Crystal, Symmetry, Case, Functional, Remark, Rh 3d BE shift referenced to the Rh_i defect with charge -1 [eV]
β-Si3N4, #176, "Rh at an interstitial site, charge -3, atom: Rh with 4 Si at 2.32 to 2.46 Å and 7 N at 2.60 to 2.94 Å, part of the defect", HSE06 ΔSCF on r2SCAN geometries, "such values missed their lab check, which had only other elements; metastable, as the same atoms form a lower defect", 0.66